## Sc5Pt6Al (space group Immm)
DFT (r2SCAN) results
interband ε2 (0.5 eV): 114
interband ε2 (0.75 eV): 35
interband ε2 (1 eV): 16
interband ε2 (1.25 eV): 9.3
interband ε2 (1.5 eV): 7.0
interband ε2 (2 eV): 5.6

## Sr4PSe2Br (space group P2/m)
r2SCAN+rVV10 shifted to the HSE06 gap results
refractive index at long wavelengths: 2.28
electronic permittivity: 5.20
refractive index at 589 nm: 2.53
birefringence at long wavelengths: 0.041
birefringence at 589 nm: 0.135
onset of direct absorption at 1 per μm: 1.78 eV

## tetragonal BiCa$_4$OSb (space group I4mm)
r2SCAN+rVV10 results
elastic constant (C11): 110 GPa
elastic constant (C12): 26.5 GPa
elastic constant (C13): 27.8 GPa
elastic constant (C33): 72.9 GPa
elastic constant (C44): 30.2 GPa
elastic constant (C66): 46.0 GPa

## LaIr6Ge3Si (space group P-6m2), 193Ir Mössbauer spectrum
DFT (r2SCAN) results
mean isomer shift against Ir metal: -0.91 mm/s

## RbTl2CuO2 (space group Pnnm)
r2SCAN+rVV10 results
hole mass (along b): 3.5 m_e
hole mass (along c): 3.6 m_e
hole mass (along a): 3.6 m_e

## monoclinic MnNa$_3$S$_6$Y$_2$ (space group C2/m)
r2SCAN shifted to the HSE06 gap results
calculated onset above band gap: 0.25 eV
onset of direct absorption at 10 per μm: 2.36 eV
direct absorption at 589 nm: 7.5 per μm
efficiency of an ideal solar cell 0.5 μm thick by direct absorption: 15.4 %

## orthorhombic GaLaRu (space group Pnma)
DFT (r2SCAN) results
nearest neighbours (Ru–Ga): 2.61 Å
nearest neighbours (La–Ru): 2.92 Å

## trigonal AlCo$_8$Ta$_3$ (space group P3m1)
DFT (r2SCAN) results
calculated band gap with spin-orbit coupling: 0.00 eV